Computed values

Calculations on SiH$_{3}$ on diazabutadiene-precovered (0.7 iPr-dad nm⁻²) Si-terminated CoSi$_{2}$(111) (1.49 nm² cell, iPr-dad: 1,4-diisopropyl-1,4-diazabutadiene) with rev-vdW-DF2 yield a total net Bader charge summed over the adsorbate atoms of -0.02 e, an adsorption-induced work function shift Δφ of 0.13 eV and a top harmonic vibrational frequency of the adsorbed species of 2054 1/cm.

Calculations on Ru(Me-amd)2(CO)2 adsorbed on Ru(10-15) precovered with 10.6 B per nm² (1.69 nm² cell, Me-amd: N,N'-dimethylacetamidinate) with rev-vdW-DF2 (remark: the surface itself rearranges; a bond is so stretched that an adsorbate may be little more than its pieces; the search may have missed a lower arrangement of the layer) yield a total net Bader charge summed over the adsorbate atoms of -0.63 e, an adsorption-induced work function shift Δφ of -1.47 eV and a top harmonic vibrational frequency of the adsorbed species of 3048 1/cm.

Calculations on atomic B adsorbed on Mo(110) precovered with 24.0 B per nm² (1.75 nm² cell) with rev-vdW-DF2 (remark: the search may have missed a lower arrangement of the layer) yield a total net Bader charge summed over the adsorbate atoms of -0.35 e, an adsorption-induced work function shift Δφ of -0.12 eV and a top harmonic vibrational frequency of the adsorbed species of 884 1/cm.

Calculations on CH$_{2}$OH on the Ir(111) surface at a hexafluoroacetylacetonate precoverage of 1.9 nm⁻² (1.61 nm² cell, hfac: hexafluoroacetylacetonate) with rev-vdW-DF2 yield a total net Bader charge summed over the adsorbate atoms of 0.04 e, an adsorption-induced work function shift Δφ of -0.23 eV and a top harmonic vibrational frequency of the adsorbed species of 3215 1/cm.

With rev-vdW-DF2, we obtain for Ni(dmap)2 adsorbed on Al/Ni-terminated NiAl(110) precovered with 4.9 C2H5 per nm² (1.64 nm² cell, dmap: 1-dimethylamino-2-propoxide) a total net Bader charge summed over the adsorbate atoms of 0.17 e, an adsorption-induced work function shift Δφ of -0.58 eV and a top harmonic vibrational frequency of the adsorbed species of 3057 1/cm.

Calculations on CH$_{2}$CH$_{2}$OH on Rh(111) + 2.5 Me-amd/nm² precoverage (1.57 nm² cell, Me-amd: N,N'-dimethylacetamidinate) with rev-vdW-DF2 yield a total net Bader charge summed over the adsorbate atoms of -0.18 e, an adsorption-induced work function shift Δφ of -0.06 eV and a top harmonic vibrational frequency of the adsorbed species of 3102 1/cm.